Calculated properties

1. La5Ag2N2 (Ima2): r²SCAN+rVV10 plasma frequency 1.80 eV, rms band velocity at the Fermi level 2.18 ×10⁵ m/s, λ × ρ0 36.1 ×10⁻¹⁶ Ω m², smallest principal plasma frequency 1.40 eV, maximum plasma frequency 2.15 eV, product of bulk resistivity and mean free path (ρ0λ) along the optimal axis 27.8 ×10⁻¹⁶ Ω m²
2. La₃Rh₂Pt₇ (R3̄m): r²SCAN plasma frequency 2.72 eV, rms band velocity at the Fermi level 2.87 ×10⁵ m/s, λ × ρ0 21.8 ×10⁻¹⁶ Ω m², smallest principal plasma frequency 1.94 eV, maximum plasma frequency 3.04 eV, product of bulk resistivity and mean free path (ρ0λ) along the optimal axis 18.5 ×10⁻¹⁶ Ω m²
3. AgAu₅Zn₆ (Immm): r²SCAN plasma frequency 8.35 eV, rms band velocity at the Fermi level 13.4 ×10⁵ m/s, λ × ρ0 9.75 ×10⁻¹⁶ Ω m², smallest principal plasma frequency 8.12 eV, maximum plasma frequency 8.52 eV, product of bulk resistivity and mean free path (ρ0λ) along the optimal axis 9.46 ×10⁻¹⁶ Ω m²
4. Mg₄RuPtGe₂ (P6̄m2): r²SCAN plasma frequency 4.62 eV, rms band velocity at the Fermi level 8.37 ×10⁵ m/s, λ × ρ0 20.3 ×10⁻¹⁶ Ω m², smallest principal plasma frequency 0.53 eV, maximum plasma frequency 5.65 eV, product of bulk resistivity and mean free path (ρ0λ) along the optimal axis 13.6 ×10⁻¹⁶ Ω m²
5. ZnGa₂Al₂ (Ibam): r²SCAN plasma frequency 6.57 eV, rms band velocity at the Fermi level 9.35 ×10⁵ m/s, λ × ρ0 11.7 ×10⁻¹⁶ Ω m², smallest principal plasma frequency 6.00 eV, maximum plasma frequency 7.29 eV, product of bulk resistivity and mean free path (ρ0λ) along the optimal axis 9.71 ×10⁻¹⁶ Ω m²
6. Mg₅Pd (P6̄2m): r²SCAN plasma frequency 6.80 eV, rms band velocity at the Fermi level 9.79 ×10⁵ m/s, λ × ρ0 10.9 ×10⁻¹⁶ Ω m², smallest principal plasma frequency 6.77 eV, maximum plasma frequency 6.82 eV, product of bulk resistivity and mean free path (ρ0λ) along the optimal axis 10.8 ×10⁻¹⁶ Ω m²
7. BaIrN (P42/mmc): r²SCAN plasma frequency 5.08 eV, rms band velocity at the Fermi level 7.82 ×10⁵ m/s, λ × ρ0 15.8 ×10⁻¹⁶ Ω m², smallest principal plasma frequency 2.16 eV, maximum plasma frequency 6.03 eV, product of bulk resistivity and mean free path (ρ0λ) along the optimal axis 11.6 ×10⁻¹⁶ Ω m²
8. NiRuAs (P2₁/m): r²SCAN plasma frequency 2.09 eV, rms band velocity at the Fermi level 2.10 ×10⁵ m/s, λ × ρ0 25.8 ×10⁻¹⁶ Ω m², smallest principal plasma frequency 1.53 eV, maximum plasma frequency 2.71 eV, product of bulk resistivity and mean free path (ρ0λ) along the optimal axis 15.6 ×10⁻¹⁶ Ω m²
9. Sc₁₂Co₆Cu (Im3̄): r²SCAN plasma frequency 1.69 eV, rms band velocity at the Fermi level 1.64 ×10⁵ m/s, λ × ρ0 33.9 ×10⁻¹⁶ Ω m², spin polarization P of the electric current -9 %
10. TiNbCuAu (P4mm): r²SCAN plasma frequency 3.16 eV, rms band velocity at the Fermi level 3.23 ×10⁵ m/s, λ × ρ0 17.3 ×10⁻¹⁶ Ω m², smallest principal plasma frequency 1.87 eV, maximum plasma frequency 3.63 eV, product of bulk resistivity and mean free path (ρ0λ) along the optimal axis 13.0 ×10⁻¹⁶ Ω m²
11. Tl₃Cu₂Br₂Cl₅ (I4/mmm): r²SCAN+U+rVV10 plasma frequency 1.75 eV, rms band velocity at the Fermi level 4.26 ×10⁵ m/s, λ × ρ0 73.9 ×10⁻¹⁶ Ω m², smallest principal plasma frequency 0.09 eV, maximum plasma frequency 2.14 eV, product of bulk resistivity and mean free path (ρ0λ) along the optimal axis 49.3 ×10⁻¹⁶ Ω m²
12. YCo2Zn3 (Imma): r²SCAN plasma frequency 3.83 eV, rms band velocity at the Fermi level 4.61 ×10⁵ m/s, λ × ρ0 17.7 ×10⁻¹⁶ Ω m², smallest principal plasma frequency 3.32 eV, maximum plasma frequency 4.44 eV, product of bulk resistivity and mean free path (ρ0λ) along the optimal axis 12.2 ×10⁻¹⁶ Ω m²
13. CsPtUO₆ (Imma): r²SCAN plasma frequency 1.48 eV, rms band velocity at the Fermi level 1.98 ×10⁵ m/s, λ × ρ0 47.3 ×10⁻¹⁶ Ω m², smallest principal plasma frequency 1.03 eV, maximum plasma frequency 2.05 eV, product of bulk resistivity and mean free path (ρ0λ) along the optimal axis 28.0 ×10⁻¹⁶ Ω m²
14. Rh3Te2 (P21/m): r²SCAN plasma frequency 2.56 eV, rms band velocity at the Fermi level 3.70 ×10⁵ m/s, λ × ρ0 28.5 ×10⁻¹⁶ Ω m², smallest principal plasma frequency 1.53 eV, maximum plasma frequency 3.04 eV, product of bulk resistivity and mean free path (ρ0λ) along the optimal axis 20.7 ×10⁻¹⁶ Ω m²
15. Eu₃Pt₂ (R3̄): r²SCAN plasma frequency 1.79 eV, rms band velocity at the Fermi level 2.38 ×10⁵ m/s, λ × ρ0 43.1 ×10⁻¹⁶ Ω m², smallest principal plasma frequency 1.70 eV, maximum plasma frequency 1.95 eV, product of bulk resistivity and mean free path (ρ0λ) along the optimal axis 37.9 ×10⁻¹⁶ Ω m²
16. Ti2Co2Au (P4/mbm): r²SCAN plasma frequency 2.71 eV, rms band velocity at the Fermi level 2.55 ×10⁵ m/s, λ × ρ0 18.5 ×10⁻¹⁶ Ω m², smallest principal plasma frequency 2.50 eV, maximum plasma frequency 3.07 eV, product of bulk resistivity and mean free path (ρ0λ) along the optimal axis 14.9 ×10⁻¹⁶ Ω m²
17. Mo₄Mn₂Zn₃C₃ (C2/c): r²SCAN plasma frequency 2.54 eV, rms band velocity at the Fermi level 2.53 ×10⁵ m/s, λ × ρ0 20.9 ×10⁻¹⁶ Ω m², smallest principal plasma frequency 1.75 eV, maximum plasma frequency 2.88 eV, product of bulk resistivity and mean free path (ρ0λ) along the optimal axis 16.6 ×10⁻¹⁶ Ω m²
18. BaCa2Zn2Si2 (R-3m): r²SCAN plasma frequency 2.82 eV, rms band velocity at the Fermi level 4.48 ×10⁵ m/s, λ × ρ0 28.6 ×10⁻¹⁶ Ω m², smallest principal plasma frequency 1.32 eV, maximum plasma frequency 3.32 eV, product of bulk resistivity and mean free path (ρ0λ) along the optimal axis 21.0 ×10⁻¹⁶ Ω m²
19. zinc monoarsenide (ZnAs) (Imm2): r²SCAN plasma frequency 5.61 eV, rms band velocity at the Fermi level 9.78 ×10⁵ m/s, λ × ρ0 18.3 ×10⁻¹⁶ Ω m², smallest principal plasma frequency 1.75 eV, maximum plasma frequency 8.99 eV, product of bulk resistivity and mean free path (ρ0λ) along the optimal axis 8.63 ×10⁻¹⁶ Ω m²
20. Y₂Zn₂GeSi (Pmmn): r²SCAN plasma frequency 4.14 eV, rms band velocity at the Fermi level 5.45 ×10⁵ m/s, λ × ρ0 16.4 ×10⁻¹⁶ Ω m², smallest principal plasma frequency 3.57 eV, maximum plasma frequency 4.40 eV, product of bulk resistivity and mean free path (ρ0λ) along the optimal axis 14.3 ×10⁻¹⁶ Ω m²
21. Fe₂Ni₆Pt (C2/m): r²SCAN plasma frequency 5.29 eV, rms band velocity at the Fermi level 3.81 ×10⁵ m/s, λ × ρ0 10.3 ×10⁻¹⁶ Ω m², smallest principal plasma frequency 5.11 eV, maximum plasma frequency 5.48 eV, product of bulk resistivity and mean free path (ρ0λ) along the optimal axis 9.34 ×10⁻¹⁶ Ω m²
22. Gd2YPt2CuIn3 (Amm2): r²SCAN plasma frequency 3.18 eV, rms band velocity at the Fermi level 3.76 ×10⁵ m/s, λ × ρ0 21.3 ×10⁻¹⁶ Ω m², smallest principal plasma frequency 2.48 eV, maximum plasma frequency 4.11 eV, product of bulk resistivity and mean free path (ρ0λ) along the optimal axis 15.1 ×10⁻¹⁶ Ω m²
23. La₅Au₃ (P6₃/mcm): r²SCAN plasma frequency 2.27 eV, rms band velocity at the Fermi level 2.50 ×10⁵ m/s, λ × ρ0 26.6 ×10⁻¹⁶ Ω m², smallest principal plasma frequency 1.97 eV, maximum plasma frequency 2.78 eV, product of bulk resistivity and mean free path (ρ0λ) along the optimal axis 20.1 ×10⁻¹⁶ Ω m²
24. Y2MgN (P63/mmc): r²SCAN plasma frequency 2.65 eV, rms band velocity at the Fermi level 3.95 ×10⁵ m/s, λ × ρ0 28.5 ×10⁻¹⁶ Ω m², smallest principal plasma frequency 0.62 eV, maximum plasma frequency 3.21 eV, product of bulk resistivity and mean free path (ρ0λ) along the optimal axis 19.4 ×10⁻¹⁶ Ω m²